Computed values

Within r2SCAN + Boltzmann transport with a constant mean free path, potassium (Cmcm) (r2SCAN structure, axes a < b < c) (remark: this method missed its lab check; in the main functional it relaxed into a higher symmetry) is found to have an ordinary Hall coefficient R$_0$ at 295 K in a weak field parallel to a (negative for electron-like carriers) of -4.89 ×10⁻¹⁰ m³/C, a 295 K ordinary Hall coeff. (low field, B along b, − for electrons, + for holes) of -4.86 ×10⁻¹⁰ m³/C, a R$_H$ (ordinary, B → 0, B ∥ c, T = 295 K, negative if electron-like) of -4.78 ×10⁻¹⁰ m³/C and an ordinary R$_H$ at 295 K (low-field limit, directional average, negative if electron-like) of -4.84 ×10⁻¹⁰ m³/C.
Within PBEsol + Boltzmann transport with a constant mean free path, Hf1 Ru1 Si1 (Ima2) (r2SCAN structure, axes c < a < b) (remark: the same calculation in r2SCAN missed its lab check; so anisotropic that a polycrystal's value can lie far from the mean) is found to have an ordinary Hall coefficient R$_0$ at 295 K in a weak field parallel to a (negative for electron-like carriers) of 13.4 ×10⁻¹⁰ m³/C, a 295 K ordinary Hall coeff. (low field, B along b, − for electrons, + for holes) of 2.54 ×10⁻¹⁰ m³/C, a R$_H$ (ordinary, B → 0, B ∥ c, T = 295 K, negative if electron-like) of 1.20 ×10⁻¹⁰ m³/C and an ordinary R$_H$ at 295 K (low-field limit, directional average, negative if electron-like) of 5.70 ×10⁻¹⁰ m³/C.